First-principles data

We ran GGA-PBEsol on the band of the O-H stretch of OH bonded to Si (2 modes per cell) at the reacting site before the step O-H* + Hf(NEtMe)4 → O-Hf(NEtMe)3* + HNEtMe on α-cristobalite SiO₂(101) with a single-silanol density of 4.9 nm⁻² (A_cell = 1.6 nm²) and found that its mean internuclear distance r of the bonds taking part in the stretch is 0.979 Å.
When the band of the antisymmetric Si-N stretch of NH bonded to two Si (one mode per cell) at the reacting site after the step N-H* + SiMe3(NMe2) → N-SiMe2(NMe2)* + CH4 on (0001)-oriented β-Si₃N₄ with 6.0 NH₂ and 6.0 NH surface species per nm² (A_cell = 1.5 nm²) is calculated with rev-vdW-DF2 (remark: the product may have lower forms), the mean internuclear distance r of the bonds taking part in the stretch is 1.731 Å.
We ran GGA-PBEsol on the band of the Ge-Si stretch of SiH bonded to two Cl and Ge (mixed with the skeletal bend at SiH bonded to two Cl and Ge; one mode per cell) at the reacting site after the step SiH2Cl2(g) → SiHCl2* + H* (at two bonded surface atoms (bare Ge and bare Ge)) on otherwise H-saturated Si(110) surface (A_cell = 1.3 nm²) (remark: the product may have lower forms) and found that its mean internuclear distance r of the bonds taking part in the stretch is 2.400 Å.
We ran rev-vdW-DF2 on the band of the O-H stretch of weakly hydrogen-bonded OH bonded to two Hf (2 modes per cell) at the reacting site after the step O-H* + HfCl4 → O-HfCl3* + HCl on hydroxylated monoclinic HfO2(001), with 7.6 bridging OH per nm² (1.1 nm² cell) (remark: the product may have lower forms) and found that its mean internuclear distance r of the bonds taking part in the stretch is 0.975 Å.
We ran r²SCAN+rVV10 on the band of the Si-H stretch of SiH3 bonded to Si (the lower in wavenumber of 2 such; one mode per cell) at the reacting site after the step Si2H6(g) → Si2H5* + H* (at neighbouring atoms of two dimers in one row (bare Ge and bare Ge)) on clean Ge(001)-(2×1) surface (A_cell = 2.6 nm²) (remark: the product may have lower forms) and found that its mean internuclear distance r of the bonds taking part in the stretch is 1.494 Å and its Cartesian IFC between the bonded atoms in the bond direction is 15.4 eV/Å².
When the band of the antisymmetric C-H stretch of CH3 bonded to N (the higher in wavenumber of 2 such; 2 modes per cell) at the reacting site after the step O-H* + SiMe2(NMe2)2 → O-SiMe2(NMe2)* + HNMe2 on hydroxylated α-Al₂O₃(0001) (15.3 bridging OH/nm²) (A_cell = 1.4 nm²) is calculated with r²SCAN+rVV10 (remark: the product may have lower forms), the mean internuclear distance r of the bonds taking part in the stretch is 1.091 Å and the Cartesian IFC between the bonded atoms in the bond direction is 30.1 eV/Å².